Computed values

(11-20) In2Ga2P3As surface (R3m, #160), 8.2 Å thick by DFT-PBE → E_surf 0.50 J m-2
(1 1 0) NbRu2Al surface (Fm-3m, #225), 8.7 Å thick by DFT-PBEsol → E_surf 2.80 J m-2
La3YO6 (P3m1), (11-20) surface, 3.8 Å film by r2SCAN+rVV10 (remark: doubtful: it includes the strain energy of another functional's geometry) → E_surf 1.18 J m-2
(0 0 1) rock-salt indium mononitride surface (Fm-3m, #225), 9.3 Å thick by MACE-MPA-0 (machine-learned potential) → E_surf 0.73 J m-2
(0 1 0) CoAl6 surface (Immm, #71), 5.6 Å thick by MEAM (force field) → E_surf 1.06 J m-2
(0 1 0) TaPO surface (P21/c, #14), 11.4 Å thick by DFT-r2SCAN (remark: doubtful: it includes the strain energy of another functional's geometry) → E_surf 1.20 J m-2
WMoSi4 (C2/m), (100) surface, 7.8 Å film by DFT-PBE (remark: doubtful: it includes the strain energy of another functional's geometry) → E_surf 2.44 J m-2
(1 0 0) Sr2ZrTiO6 surface (I4/m, #87), 8.4 Å thick by DFT-PBE (remark: doubtful: it includes the strain energy of another functional's geometry) → E_surf 1.00 J m-2